crystal	symmetry	system	functional	remark	result
initially bare Si(111), with adatoms and rest atoms (2×2), after adsorbing 11.7 H per nm²	-	removal of one surface atom as SiH3(g), 1.53 nm² cell	HSE06//r2SCAN+rVV10	not checked against measurements; a rebuilt layer, which a real surface needn't reach; an upper bound	energy required for removal at the least strongly held site found, any ligands being taken from the surface 2.92 eV
RuAl(110) (clean surface)	-	surface Ru atom (bonded to 6 Al and 4 Ru, and to Cl of the adsorbate; 0.1 Å above the adsorbate-free surface's top heavy atom; one of 2 alike) beside reacted SiH2Cl2 (split into ClSi (on Ru), 2 × H (on Ru) and Cl (on Al and Ru)), θ = 1.00 nm⁻²	r2SCAN ΔSCF on r2SCAN+rVV10 geometries	its lab check passed, but had no case like this; other products may be lower	Ru 3d5/2 CLS relative to the substrate component 0.01 eV; initial-state component of the Ru 3d5/2 binding energy shift with respect to the substrate line 0.14 eV; final-state (screening) contribution to the Ru 3d5/2 binding energy shift from the substrate line -0.13 eV
BN	F-43m, No. 216	substitutional Zn impurity at the B site, defect charge +1, spin moment 2 μB, concentration 1·10²⁰ cm⁻³, neglecting scattering by free electrons and holes	HSE06 (partly with r2SCAN force constants) + T-matrix and Boltzmann transport	the same calculation in r2SCAN missed its lab check on dopants that give free carriers; the defect's scattering is probably a little low; leaves out scattering by the defect's spin or reorientation; rough, as its spin state depends on the k-points	lattice thermal conductivity (T = 300 K, boundary mean free path Λ_b = 20 nm) 56.0 W m⁻¹ K⁻¹; lattice thermal conductivity (T = 300 K, boundary mean free path Λ_b = 100 nm) 130 W m⁻¹ K⁻¹; lattice thermal conductivity (T = 300 K, boundary mean free path Λ_b = 1000 nm) 214 W m⁻¹ K⁻¹
amorphous SiO2 with one added Li atom	-	charge q = +1, average of all cells	HSE06 on r2SCAN geometries	the same calculation in r2SCAN missed its lab check; a learned potential made the glass	barrier to diffuse 10 Å from its lowest-energy site 0.61 eV
polar o-Hf0.5Zr0.5O2 with 6.25% of the cations replaced by Sm and 1.56% of the O sites left vacant as compensation	-	relaxed lattice parameters and positions (zero stress), one Hf15Zr15Sm2O63 SQS, no configurational averaging	r2SCAN+rVV10	-	mean net Bader charge of Sm 2.19 e; mean net Bader charge of Hf 2.73 e; mean net Bader charge of Zr 2.68 e; mean net Bader charge of O -1.36 e
polar orthorhombic (Pca2_1) Hf0.5Zr0.5O2, Y on 6.25% of cation sites, Ti on 3.12% of cation sites, compensating O vacancies on 1.56% of O sites	-	relaxed lattice parameters and positions (zero stress), one Zr15Hf14Y2TiO63 SQS, no configurational averaging	r2SCAN	not checked against measurements	a-axis lattice constant 5.262 Å; lattice parameter b 5.073 Å; unit-cell parameter c 5.103 Å
amorphous InGaZnO4 with a low mass density of 5.53 g cm⁻³	-	O atom (neighbours Ga at 1.88 Å (which has 4 O), Zn at 2.00 Å (4 O), In at 2.15 Å (6 O); 3.93 Å from the defect) at an O vacancy holding two H (charge 0; as two H on metals; the missing O was bonded to 1 Ga and 2 Zn; nearest metals Zn at 1.7 Å, Ga at 2.2 Å, Zn at 2.6 Å, Zn at 3.3 Å and Ga at 3.7 Å)	r2SCAN ΔSCF	not checked against measurements; a learned potential made the glass; includes a lasting rearrangement of the glass	ΔBE(O 1s) relative to the O mean in the defect-free film -0.48 eV
the aqueous cleavage of the Si-Si bond of SiH(SiH3)2-SiH3 (a cluster model of silicon) by water (helped by H3PO4)	-	3 further explicit waters, etchant at 1 mol/L, associative path	r2SCAN-D4/SMD//B3LYP-D4	this method missed its lab check; in ωB97M-V/SMD it lies below a neighboring minimum, so is no barrier from that side	first transition-state Gibbs energy referenced to infinitely separated reactants (silicon–oxygen bond formation and 2 hydrogen transfers, 25 °C) 129.2 kJ mol⁻¹
Pd5As	C2/m, No. 12	r²SCAN geometry, a < b < c setting	HSE06	-	⟨v_F⟩ 5.37 ×10⁵ m/s
dissociative electron capture by VO(OH)2 in the gas phase giving VO(OH) + OH⁻	-	-	CCSD(T)//ωB97X-D3(BJ)	not checked against measurements; some of this molecule's thresholds have a large triples correction	0 K thermochemical limit for the reaction 3.21 eV
formation of WH(BH2O)F4 from WOF4 and BH3 via gas-phase addition	-	-	ωB97M-V//ωB97X-D3(BJ)	-	κ_Eck at 100 °C for the highest-lying TS 1; κ_Eck at 200 °C for the highest-lying TS 1; κ_Eck at 300 °C for the highest-lying TS 1; κ_Eck at 400 °C for the highest-lying TS 1
wurtzite AlN	P63mc	interstitial C, charge +3, spin 1/2, about C3v symmetry, nucleus: Al with 3 N at 1.83 to 1.85 Å, 3.86 Å from the atom with the most spin, mean of 3 alike	PBEsol on HSE06 geometries	this charge is never the stable one; a lower, rearranged state exists; the isotropic part lacks core polarization	isotropic ²⁷Al HFCC 7.35 MHz; ²⁷Al dipolar hyperfine coupling b (A_∥ = a_iso + 2b) 1.16 MHz
Mo	Im-3m	Ru on Mo's site at the 1/2⟨111⟩ 71° mixed dislocation, Burgers vector 1/2⟨111⟩, line along ⟨111⟩, glide plane (110), one defect per 8.1 Å of line	PBEsol	the same calculation in r2SCAN missed its lab check in other metals	dislocation binding energy E_b (E_b > 0 means attraction) 0.76 eV
gas-phase dissociative electron attachment e⁻ + GeMe3(dmae) → GeMe3⁻ + dmae	-	dmae: 2-dimethylaminoethoxo	PBE0-D3(BJ)//ωB97X-D3(BJ)	not checked against measurements	0 K thermochemical limit for the reaction 2.63 eV
wet-etch step in which aqueous HF2⁻ breaks the Ge-O bond of the GeO2 cluster model GeF3-OGe(OH)3	-	1 M etchant, 3 more waters treated explicitly, associative channel	LC-ωPBE-D3(BJ)/SMD//B3LYP-D4	this method missed its lab check	Gibbs free energy of the reactant complex relative to the separated reactants at 25 °C 21.7 kJ mol⁻¹; G_rel of the 1st intermediate (adduct, T = 25 °C, referenced to separated reactants) -48.6 kJ mol⁻¹; Gibbs energy at 25 °C of the second transition state, where the germanium–oxygen bond forms, referenced to infinitely separated reactants -41.6 kJ mol⁻¹; free energy of intermediate 2 (an adduct) with respect to the isolated reactants at 25 °C -71.4 kJ mol⁻¹; Gibbs free energy of the third transition state (Ge–O cleavage with 3 H transfers) relative to the separated reactants at 25 °C -36.0 kJ mol⁻¹; free energy of the product complex with respect to the isolated reactants at 25 °C -89.0 kJ mol⁻¹
prereactive complex in the gas-phase abstraction reaction of H atoms with GaF3 forming GaF2 and HF	-	spin doublet	r2SCAN-D4//ωB97X-D3(BJ)	not checked against measurements	H(298 K) − ΣH(free reactants, 298 K) -20.9 kJ mol⁻¹